Crystal	Space group	System	Method	Remark	Result
SiO2/strained-Si0.75Ge0.25(001) (in-plane lattice constant of Si)	-	Si vacancy (charge -1; spin moment 1 μB; 8.9 Å into the Si0.75Ge0.25 from the interface; nearest its centre are Si at 1.5 Å, Si at 2.0 Å and Si at 2.1 Å) in a stack	PBEsol on HSE06 geometries	atoms' shifts narrowly missed their lab check; one small model of the interface; the alloy is an ordered stand-in	initial-state Ge 2p BE shift due to the defect for the atom with the higher of 2 distinct values 3.6 Å from its center -0.19 eV; defect-induced Si 2p core-level binding-energy shift without final-state effects, for an individual atom 3.6 Å from the defect centre -0.07 eV; defect-induced Si 2p core-level binding-energy shift without final-state effects, for an individual atom 3.7 Å from the defect centre -0.14 eV; initial-state Si 2p core-electron binding energy shift (ΔCEBE) induced by the defect on one atom lying 3.8 Å from its centre, the lower in value of 2 classes at that radius -0.42 eV; initial-state Si 2p BE shift due to the defect for the atom with the higher of 2 distinct values 3.8 Å from its center -0.34 eV; defect-induced Ge 2p core-level binding-energy shift without final-state effects, for an individual atom 3.8 Å from the defect centre -0.35 eV
N2H4* dissociation to 2 NH2* on Ir(211) with 1.6 ethylcyclopentadienyl (EtCp) per nm²	-	surface cell area 1.82 nm²	harmonic transition-state theory on optB88-vdW//rev-vdW-DF2	the same calculation in rev-vdW-DF2 missed its lab check on clean surfaces' barriers	log10 k_fwd (s⁻¹) at 200 °C 12.2; log10 k_fwd (s⁻¹) at 300 °C 12.4; log10 k_fwd (s⁻¹) at 400 °C 12.6; log10(k_rev/s⁻¹) at 300 °C, per site at unit coverages -10.0
a-LaAlO3	-	one N2 molecule	transition-state theory on r2SCAN+rVV10	not checked against measurements; a learned potential made the glass; uncertain by an order of magnitude or more; a real film may be far more permeable; in some cells a lower path may be missing, or the gas only turns or shifts at the saddle, or one of the path's saddles is unconfirmed, so the barrier may be too low, or what the saddle joins is unconfirmed, or the barrier is only a lower bound for its path, or the top is approximate, as no saddle converged	log10 permeability in mol/(m s Pa) at 25 °C (dilute-gas limit, median of 5 cells) -64.5; log10 permeability in mol/(m s Pa) at 200 °C (dilute-gas limit, median of 5 cells) -46.2; log10 permeability in mol/(m s Pa) at 400 °C (dilute-gas limit, median of 5 cells) -36.9
MoP	P-6m2	Cr diffusion by exchange with a vacancy, replacing molybdenum, with a molybdenum-site vacancy as its partner	optB86b-vdW on r2SCAN geometries	-	m_Cr at the TS 0 μ_B
initially bare 4H-SiC(11-20), after adsorbing 1.9 Br per nm²	-	1.07 nm² cell	HSE06//r2SCAN+rVV10	r2SCAN+rVV10 missed its lab check on level shifts	change in vacuum level on surface modification, aligned to the potential in the slab interior 0.07 eV
diamond cubic Si	Fd-3m	Al on Si's site next to N on Si's site, net spin 0 μB at charge 0 and 1 μB at charge -1	HISS	-	configuration coordinate displacement ΔQ for the 0/-1 transition 4.87 amu^½ Å; maximum atomic displacement between charge states 0 and -1 0.61 Å
the third intermediate in the aqueous cleavage of the Si-O bond of SiF3-OSi(OH)3 (a cluster model of SiO2) by H3PO4	-	2 further explicit waters, etchant at 1 mol/L, associative path; at this point: adduct	B3LYP-D4/C-PCM	-	d(Si–O) for the bond to the leaving group 1.925 Å
reaction HI* → H* + I* on Rh(111) precovered with 1.9 (Cp) per nm²	-	surface cell area 1.57 nm²	RPBE//rev-vdW-DF2	not checked against measurements	ΔEr (each adsorbed species calculated separately) -2.00 eV
amorphous In-Ga oxide (In:Ga = 1:5)	-	O atom (bonded to 1 In and 2 Ga; 3.99 Å from the defect) at interstitial H (charge -1; as H on metal; nearest metals Ga at 1.6 Å, Ga at 1.9 Å, Ga at 2.6 Å, Ga at 2.9 Å and Ga at 3.0 Å)	r2SCAN	not checked against measurements; a learned potential made the glass; usually not the lowest form at this charge; without the cell's charged background, about 0.2 eV higher per unit of positive charge; with the core hole its sign may differ	ΔEB(O 1s, initial state) with respect to the pristine-film O average -0.29 eV; change in the atom's initial-state O 1s binding energy on introducing the defect -0.11 eV
wurtzite AlN	P63mc	Co substitutional on Al, defects of charge +2 at 1×10²⁰ cm⁻³, no scattering by free electrons or holes, mean over crystal directions	r2SCAN + T-matrix and Boltzmann transport	this method missed its lab check on dopants that give free carriers; the defect's scattering is probably a little low	relative decrease in lattice thermal conductivity κL at 300 K 48 %; defect contribution to the thermal resistivity at 300 K 2.7 m K/kW
the reaction SiH2I2* → SiH2I* + I* on Co/Si-terminated CoSi(100) precovered with 13.7 Si per nm²	-	1.17 nm² cell	rev-vdW-DF2	-	breaking I-Si bond distance at the TS 2.77 Å; ν_imag of the transition state (magnitude, slab frozen) 38 1/cm; q_Bader(ads) at the TS -0.23 e; zero-point energy correction to the forward activation energy -0.04 eV
bare Pt(111)	-	Cl atom (in Cl3W; bonded to W; one of 3 alike) of the adsorbed product of the step WCl4* → WCl3* + Cl* (earlier: WCl5 dissociates at its bond to Cl), coverage 0.94 per nm²	PBEsol ΔSCF on r2SCAN+rVV10 geometries	not checked against measurements; the program warned about the relaxation's electronic state; the product may have lower forms	ΔBE(Cl 2p3/2) vs. Cl bonded to H in HCl(g) (adsorbate-free surface work function Φ added) -3.24 eV
aqueous cleavage of the Si-O bond of Si(OH)2-O in the ring Si(OH)2O(SiH2O)3 (a cluster model of SiO2) by HF with HCl	-	3 additional explicit water molecules, 1 M preassociated etchant, associative pathway	ωB97M-V/C-PCM//B3LYP-D4	this method missed its lab check	ΔGPC relative to isolated reactants (T = 25 °C) 8.1 kJ mol⁻¹
hydroxylated α-Al2O3(0001) surface bearing 15.3 bridging OH per nm²	-	reaction O-H* + (O)2Zr(C5H5)(NMe2)* → (O)3Zr(C5H5)* + HNMe2 (later ligand exchange; following O-H* + ZrCp(NMe2)3 → O-Zr(C5H5)(NMe2)2* + HNMe2 and then O-H* + O-Zr(C5H5)(NMe2)2* → (O)2Zr(C5H5)(NMe2)* + HNMe2; the grafted Zr is bonded to three O of the surface), 1.37 nm² supercell	transition-state theory on HSE06-D3(BJ)//r2SCAN+rVV10	r2SCAN+rVV10 missed its lab check on barriers; a higher saddle may lie on the way; the products lie above the transition state; the proton has already passed before the step; the saddle may be that of another motion; the starting fragment isn't quite the equation's	decadic logarithm of the unimolecular rate constant in s⁻¹ for barrier crossing at 100 °C 4.6; decadic logarithm of the unimolecular rate constant in s⁻¹ for barrier crossing at 200 °C 6.6; decadic logarithm of the unimolecular rate constant in s⁻¹ for barrier crossing at 300 °C 7.9; decadic logarithm of the unimolecular rate constant in s⁻¹ for barrier crossing at 400 °C 8.8
F at the Σ5 (001) twist grain boundary in fcc Cu	-	substituting for Cu, 1.56 solute atoms per nm²	r2SCAN	-	minimum F-Cu distance 2.02 Å; Bader partial charge on the F solute -0.76 e; expansion normal to the boundary relative to the clean boundary 0.00 Å
Mg_n cluster (n = 2) adsorbed on a 1T-phase SnS2 monolayer	-	minimum-energy geometry found, adsorbate–surface reaction allowed	r2SCAN+rVV10	this method missed its lab check; it reacts with the surface, and a lower structure may well be missing	Eb = [n E_adatom/slab − E_cluster/slab − (n − 1) E_slab]/n 0.19 eV; formation energy per metal atom (reference: bulk metal) -0.73 eV; E_bind per atom, free-atom reference (positive = stable) 2.55 eV
fluorinated anatase TiO2(101) surface bearing 10.3 F per nm²	-	reaction Ti* + 4 F* + 2 SiH4(g) → Ti vacancy + TiH2F2(g) + 2 SiH3F(g) at a top Ti atom (originally bonded to 4 O and 2 F), 1.16 nm² surface cell	RPBE//r2SCAN+rVV10	r2SCAN+rVV10 missed its lab check on which materials etch	energy change of the overall reaction per etched atom 3.27 eV
gaseous SnO(OH)2	-	name: dihydroxooxotin	binary-encounter-Bethe (BEB) theory on G0W0 levels//ωB97X-D3(BJ)	this method missed its lab check	total electron-impact ionization cross section at the peak 9.34 Å²
BN	F-43m	Mn on B's site, net spin 3 μB at charge +1 and 4 μB at charge 0, in a metastable form at charge +1	HSE06	such energies were too low in their lab check	vertical optical emission energy, conduction band to defect, charge +1 before capture 3.63 eV; vertical photoionization energy for electron emission from charge state 0 4.77 eV; vertical photoluminescence energy for hole capture at charge 0 1.02 eV; vertical absorption energy for exciting a valence band electron to the defect at charge +1 2.16 eV
cassiterite (SnO2)	-	complex of an In substitutional on Sn and a N substitutional on O, charge +3, spin 1/2, about C1 symmetry, nucleus: Sn with 6 O at 2.01 to 2.16 Å, 3.18 Å from the atom with the most spin	r2SCAN on HSE06 geometries	-	net spin within the atom's Voronoi cell 0.000 electrons
tetragonal GeO2	-	Rh substitutional on Ge, charge 0, spin 1/2, about D2h symmetry, nucleus: Ge with 6 O at 1.86 to 1.92 Å, 2.9 Å from the atom with the most spin, mean of 2 alike	HSE06	the isotropic part lacks core polarization	⁷³Ge A-tensor principal component with the smallest absolute value 1.82 MHz; germanium-73 hyperfine tensor eigenvalue with the middle absolute value 2.02 MHz; ⁷³Ge A-tensor eigenvalue of largest magnitude 2.07 MHz
diamond-cubic Ge	-	complex of a substitutional As impurity and a substitutional S impurity, at the measured lattice, charge +1, C3v symmetry, local vibrational mode: the only one, 2-fold degenerate	r2SCAN	-	harmonic vibrational wavenumber 313 1/cm; harmonic vibrational frequency (64-site supercell, single k-point) 306 1/cm; harmonic vibrational wavenumber after ³²S → ³⁴S isotopic substitution at the S atom of the defect 307 1/cm
NbAl3	I4/mmm	Si substitutional on Nb, rich limits from the elemental reference phases or the onset of spontaneous vacancy formation, neglecting secondary compound phases	RPBE on r2SCAN geometries	not checked against measurements	Si impurity formation energy in the Nb-rich limit, referenced to bulk Si 3.76 eV; Si impurity formation energy in the Al-rich limit, referenced to bulk Si 2.09 eV
ferroelectric o-phase (Pca21) ZrO2 (001) layer between two grounded Ru (0001) contacts	-	8 cation layers thick, hcp Ru strained to match the film, abrupt interfaces, single domain, polarization relative to cubic fluorite	PBEsol on r2SCAN+rVV10 geometries	the same calculation in r2SCAN+rVV10 missed its lab check; the electrode is strained by up to 5.5%; includes any change in the interface's bonding	electron barrier change ΔΦn upon polarization switching (away from the electrode minus toward it) -0.44 eV